DFT results

trigonal scandium copper gallium oxide (ScCu3Ga2O6) (P-3m1, trigonal) / r²SCAN / lowest q = 0 optical phonon frequency ν_opt (minus sign if imaginary): 40.71 cm^-1
In3P2Sb (I-4m2) / PET-OMAD-S (machine-learned potential) / lowest q = 0 optical phonon frequency ν_opt (minus sign if imaginary): 43.88 cm^-1 / average lattice thermal conductivity at 300 K: 11.40 W m⁻¹ K⁻¹ / phonon thermal conductivity perpendicular to the c-axis at 300 K: 13.11 W m⁻¹ K⁻¹ / direction-averaged lattice contribution to the thermal conductivity at 300 K with every element isotopically pure: 11.45 W m⁻¹ K⁻¹
tetragonal Be1 N2 O1 Sr3 (P4/mmm, tetragonal) / MACE-MPA-0 (machine-learned potential) / lowest q = 0 optical phonon frequency ν_opt (minus sign if imaginary): 74.92 cm^-1
rhombohedral indium aluminum nitride (In3AlN4) (R3m, rhombohedral) / HSE06 / lowest q = 0 optical phonon frequency ν_opt (minus sign if imaginary): 67.22 cm^-1
orthorhombic barium platinum arsenide (BaPtAs2) (Cmcm, orthorhombic) / r²SCAN / lowest q = 0 optical phonon frequency ν_opt (minus sign if imaginary): 48.84 cm^-1
Cs5AuO2Se (P4/mmm), on the lattice of Cs5AuO2Te / r²SCAN / lowest q = 0 optical phonon frequency ν_opt (minus sign if imaginary): 26.34 cm^-1
orthorhombic P1 Se1 Ta1 (Immm, orthorhombic) / SevenNet-0 (machine-learned potential) / lowest q = 0 optical phonon frequency ν_opt (minus sign if imaginary): 69.42 cm^-1
trigonal cesium lithium zinc oxide (CsLiZnO2) (P3m1, trigonal) / PBEsol / lowest q = 0 optical phonon frequency ν_opt (minus sign if imaginary): 61.96 cm^-1 / average high-frequency dielectric constant: 4.309 / polarization-averaged long-wavelength refractive index: 2.076
orthorhombic Al2 As1 Sb1 (Pmn21, orthorhombic), at 3 GPa / PBEsol / lowest q = 0 optical phonon frequency ν_opt (minus sign if imaginary): 31.07 cm^-1 / average lattice thermal conductivity at 300 K: 18.41 W m⁻¹ K⁻¹ / direction-averaged lattice contribution to the thermal conductivity at 300 K with every element isotopically pure: 18.60 W m⁻¹ K⁻¹
monoclinic PtAu2 intermetallic (C2/m, monoclinic), [100] axis strained uniaxially by +1.2% / EAM (force field) / lowest q = 0 optical phonon frequency ν_opt (minus sign if imaginary): 67.32 cm^-1
monoclinic lead zinc selenide (Pb2ZnSe3) (Cc, monoclinic) / HSE06 / lowest q = 0 optical phonon frequency ν_opt (minus sign if imaginary): 27.25 cm^-1
orthorhombic Rh3PtAl4 intermetallic (Pmmm, orthorhombic), at 3 GPa / PBEsol / lowest q = 0 optical phonon frequency ν_opt (minus sign if imaginary): 99.26 cm^-1